anion-substituted WZ Al0.75Sc0.25N ([As] = 4.17% of anions), stress-free, one quasi-random Al36Sc12N46As2 cell, uniform polarization reversal through the layered hexagonal structure | r2SCAN+rVV10 | volume per cation site (TS): 22.11 Å^3 | axial ratio c/a of the saddle-point configuration: 1.275 | computed electronic band gap (at the transition state): 1.69 eV
HfO2 [Pca21], C on O's site next to Sc on Hf's site, charge 0, spin 1/2, on the O site with 3 Hf at a mean 2.10 Å, about C1 symmetry, nucleus: Sc with 6 O at 2.05 to 2.31 Å and 1 C at 2.21 Å, part of the defect, 2.21 Å from the atom with the most spin | DD-PBE0 on HSE06 geometries (remark: this charge is never the stable one; the electron may be partly the host's own) | N↑ − N↓ in the atom's Voronoi cell: 0.019 electrons
the reaction Al(CH3CH(CH2)CH3)3* → Al(CH3CH(CH2)CH3)2* + CH3CH(CH2)CH3* on Al-terminated Ni2Al3(10-11) | rev-vdW-DF2 (remark: this method missed its lab check) | reaction barrier measured from the adsorbed reactant: 0.03 eV | transition-state energy referenced to the vapor-phase reactant: -1.45 eV
Ta substitution for Al at the (112)[1-10] symmetric tilt GB in CuAl2 (θ phase), most stable site, one solute atom per 0.83 nm² | r2SCAN | nearest Al neighbor distance of the Ta solute: 2.72 Å | nearest Cu neighbor distance of the Ta solute: 2.74 Å | Voronoi volume of the Ta solute: 15.9 Å^3
an adatom of Ca on free-standing monolayer 2H-WSe2 | dielectric-dependent range-separated hybrid r2SCAN (remark: depends on the cell's size; such values missed their lab check) | transition level ε(0/-) measured from the VBM: 2.42 eV | transition level ε(0/-) measured down from the CBM: 0.16 eV | defect level ε(0/-1) with respect to the vacuum level: -3.35 eV
[Ru(C3H4N2)2(H2O)4]2+ in water, octahedral, singlet, ligand bound by 2 ring N, protonated at ring N ×2; ligand, in any protonation state: pyrazole | B3LYP-D4/C-PCM with no outer waters | max. harmonic vib. freq.: 3811 1/cm
α-cristobalite SiO2(101) surface with 4.9 single silanol groups per nm², band of the Hf-O stretch of O bonded to Al and Hf (mixed with the Al-O stretch of O bonded to Al and Hf; one mode per cell) at the reacting site after the step Al-O-H* + HfCl4 → Al-O-HfCl3* + HCl (earlier: AlMe3 monomer binds at O-H and loses Me as CH4, then H2O replaces the grafted group's Me with OH, releasing CH4 (twice)), 1.6 nm² cell | PBEsol (remark: not checked against measurements; the product may have lower forms; rough, from few k-points) | sum of the two in-plane components of the infrared intensity per cell: 650 km/mol
α-aluminum(III) oxide, Rh_Al, charge +1, spin 1/2, about C1 symmetry, nucleus: Al with 6 O at 1.82 to 2.05 Å, 2.7 Å from the atom with the most spin | HSE06 (remark: the isotropic part lacks core polarization) | a_iso(²⁷Al): 6.50 MHz | b(²⁷Al) = (A_∥ − A_iso)/2: 1.33 MHz
non-crystalline In–Ga–Zn oxide with [In]:[Ga]:[Zn] = 3:2:1, O atom (bonded to 3 In and 1 Ga at 1.91 to 2.29 Å), defect-free, quenched sample 7 | HSE06 on r2SCAN geometries (remark: such values missed their lab check; a learned potential made the glass) | ¹⁷O NMR quadrupolar coupling parameter C_Q: 3.29 MHz
GaN(10-10), with one OH on each top Ga and one H on each top N, after replacing 2.0 OH per nm² by F, reaction OH(surface) + HF(g) → F(surface) + H2O(g), 0.99 nm² cell | r2SCAN+rVV10 (remark: not checked against measurements) | average reaction energy from zero to this coverage: -0.27 eV | mean energy of reaction for raising the coverage from 1.0 per nm² to this value: -0.27 eV
aqueous conversion of [Fe(C6H4O2)(OH)(H2O)2]⁻ (distorted trigonal bipyramidal, quintet, ligand bound by 2 phenolic O) to [Fe(C6H4O2)(OH)]⁻ (trigonal planar, quintet, ligand bound by 2 phenolic O), balanced by liquid water; ligand, in any protonation state: catecholate | r2SCAN-D4/SMD//B3LYP-D4 with no outer waters (remark: not checked against measurements) | standard Gibbs free energy change at 25 °C: 0.1 kJ mol⁻¹
antipolar orthorhombic (Pbca) HfO2 with Y on 3.12% of the cation sites and P on 3.12% of the cation sites, stress-free, one quasi-random Hf30YPO64 cell | r2SCAN+rVV10 | effective coordination number of O: 3.2 | mean interatomic distance from O to its bonded neighbors: 2.093 Å
gas-phase dissociative electron attachment e⁻ + FeCpEt(CO)2 → FeCp(CO)2⁻ + C2H5 | B2GP-PLYP-D3(BJ)//ωB97X-D3(BJ) (remark: not checked against measurements; the double hybrid and the other functionals disagree) | 0 K thermochemical limit for the reaction: -0.70 eV
gas-phase exchange Ru(CH2CHCH2)2(cod) + AlCl3 = Ru(CH2CHCH2)(cod)Cl + Al(CH2CHCH2)Cl2, cod: 1,5-cyclooctadiene | PBE0-D3(BJ)//ωB97X-D3(BJ) (remark: not checked against measurements) | enthalpy of reaction at 298 K: 117.6 kJ mol⁻¹
TiN [Fm-3m], ordered alloy with Si on 1 of 8 Ti sites, neutral Ti7SiN8 cell of symmetry Fm-3m, in tension along [100], other stresses relaxed | r2SCAN | separation of the titanium–nitrogen neighbours most extended by the load at 0% applied tensile strain: 2.258 Å | separation of the titanium–nitrogen neighbours most extended by the load at 1% applied tensile strain: 2.281 Å | separation of the titanium–nitrogen neighbours most extended by the load at 2.5% applied tensile strain: 2.313 Å | separation of the titanium–nitrogen neighbours most extended by the load at 5% applied tensile strain: 2.366 Å | separation of the titanium–nitrogen neighbours most extended by the load at 7.5% applied tensile strain: 2.418 Å | separation of the titanium–nitrogen neighbours most extended by the load at 10% applied tensile strain: 2.471 Å
amorphous In2O3, O atom (bonded to 4 In; 3.17 Å from the defect) at interstitial H (charge -1; as H on metal; nearest metals In at 1.9 Å, In at 2.7 Å, In at 2.9 Å, In at 3.1 Å and In at 3.2 Å) | HSE06 on r2SCAN geometries (remark: such values missed their lab check; a learned potential made the glass; usually not the lowest form at this charge) | ¹⁷O NMR quadrupolar coupling parameter C_Q: -2.07 MHz
amorphous gallium-zinc oxide (1:5 Ga:Zn), Zn atom (with a share of the trapped electrons; neighbours O at 1.97, 2.00 and 2.00 Å; nearest metal Zn at 2.35 Å; 4.81 Å from the defect) at interstitial H (charge -1; as a hydroxyl; nearest metals Zn at 2.4 Å, Zn at 2.5 Å, Zn at 2.6 Å, Zn at 2.6 Å and Zn at 2.8 Å) | r2SCAN (remark: a learned potential made the glass; it may ionize in a larger cell; metals trap two of the electrons, and in HSE06 such forms are almost never as stable as charge +1; includes a lasting rearrangement of the glass) | s-electron gain inside the atomic sphere vs. the same atom with no defect: 0.09
monoclinic ZrO2 [P21/c], Ca on Zr's site next to a vacancy of O, charge +1, spin 1/2, on the O site with 3 Zr at a mean 2.09 Å, about C1 symmetry, nucleus: O with 4 Zr at 2.15 to 2.27 Å, 2.73 Å from the atom with the most spin | r2SCAN on HSE06 geometries (remark: this charge is never the stable one; in a test radical the isotropic part was over 25% off the all-electron value) | ¹⁷O hyperfine coupling (A_xx + A_yy + A_zz)/3: -4.30 MHz | uniaxial hyperfine constant b of the oxygen-17 nucleus (A∥ = a + 2b): -4.13 MHz
Si-C bond-breaking step in wet etching of low-k SiCOH (modeled by the Si(OH)3-CH3 cluster) by HF in water, 4 further explicit waters, etchant at 1 mol/L, associative path | B3LYP-D4/C-PCM (remark: this method missed its lab check) | free energy rise between the two structures that determine the ωB97M-V barrier (25 °C): 185.3 kJ mol⁻¹
PtAl [P213], free-standing 3.1 nm thick (110) film, 54 atomic layers, both faces Al-terminated and cut 0.65 Å above the next Al/Pt layer, 300 K, current along [001] | PBEsol on rescaled r2SCAN geometries (remark: not checked against measurements) | ballistic conductance normalised to width: 9.85 G₀/nm | conductance per unit cross-section in the ballistic limit: 0.246 ×10¹⁵ S/m² | ballistic conductance per area normalized to the bulk value: 1.18 | (σ/τ)/(σ/τ)_bulk at equal constant τ: 0.883
AlCl3 adsorbate on the Al3Sc(111) slab with mixed Al–Sc termination and a pre-existing adlayer of 4.3 N(CH3)2 units per nm², 1.16 nm² cell | r2SCAN+rVV10//rev-vdW-DF2 (remark: the same calculation in rev-vdW-DF2 missed its lab check on clean surfaces; the layer rearranges into a higher form than its reference, and a lower one may exist) | E_ads (negative if bound): -1.41 eV
amorphous indium-gallium oxide (3:1 In:Ga), defect-free, quenched sample 8 | HSE06 ΔSCF on r2SCAN geometries (remark: such values missed their lab check; a learned potential made the glass) | offset of the average oxygen 1s minus indium 3d binding-energy difference from the crystalline In2O3 value: -0.05 eV | avg. O 1s − Ga 2p BE separation shift (sample minus β-Ga2O3 crystal): -0.47 eV
Al0.5Ga0.5N(0001) with H covering the rest of the surface, reaction NH3(g) + CH3* → NH2* + CH4(g) (exchange with a surface group; the molecule's H atom bonds to the surface group's C atom, and the rest of the molecule stays on the surface) at a surface Ga atom, H on three top atoms in four, a neighbouring Ga bears H, 1.02 nm² cell | r2SCAN+rVV10 (remark: its k-points omit Γ, so the gap may be too wide; one random arrangement of the alloy) | energy of the slab's highest occupied state with respect to vacuum prior to reaction: -7.53 eV | lowest unoccupied energy level of the starting slab with respect to vacuum: -3.95 eV | vacuum-referenced highest occupied level of the reacted slab once any volatile product has desorbed: -7.18 eV | vacuum-referenced LUMO level of the slab after the step and desorption of any gaseous product: -3.55 eV
Ca-Si co-doped h-BN-like Al0.75Sc0.25N (2.08% Ca, 2.08% Si of cation sites), constrained to be planar, stress-free, one quasi-random Al34Sc12SiCaN48 cell | PBEsol (remark: not checked against measurements) | cell parameter a: 3.414 Å | cell length c: 4.245 Å